Simulation summary

We ran r²SCAN+U on Ca3CoFeO6 [R-3c] and found that its formation energy is -2.51 eV/atom.